1. trigonal zirconium sulfide Zr$_2$S (P-3m1): r2SCAN meta-GGA density of states within about 0.4 eV of the Fermi level 0.433 states/eV per atom
2. cubic Sr$_2$MgAg intermetallic (Fm-3m), Pb at the Mg position ($\mathrm{Pb_{Mg}}$), 1/8 substitution: r²SCAN+SOC density of states within about 0.4 eV of the Fermi level 0.751 states/eV per atom
3. tetragonal tin germanide SnGe (P-4m2): HSE06 hybrid DFT density of states within about 0.4 eV of the Fermi level 0.062 states/eV per atom
4. MgAg14Al (Amm2), neutral H interstitial, 32-atom cell: r2SCAN meta-GGA density of states within about 0.4 eV of the Fermi level 0.278 states/eV per atom
5. tetragonal lanthanum scandium phosphide LaScP (I4/mmm): HSE06 hybrid DFT density of states within about 0.4 eV of the Fermi level 0.844 states/eV per atom, shear modulus (Hill average) 41.89 GPa, Young's modulus (Hill average) 106.6 GPa, elastic constant C11 133.0 GPa, elastic constant C12 58.25 GPa, elastic constant C13 46.23 GPa
6. L12 CrPt3 (Pm-3m), Nb substituting for Cr, 1 in 8: r2SCAN meta-GGA density of states within about 0.4 eV of the Fermi level 0.991 states/eV per atom, spin polarisation near the Fermi level 47.21 %, largest spin moment on one atom 3.303 μB
7. cubic Sr$_2$Ca$_6$Ir intermetallic (Fm-3m): HSE06 hybrid DFT density of states within about 0.4 eV of the Fermi level 0.757 states/eV per atom
8. rhombohedral B$_7$N$_5$P$_2$ (R3m): r²SCAN+D4+SOC density of states within about 0.4 eV of the Fermi level 0.051 states/eV per atom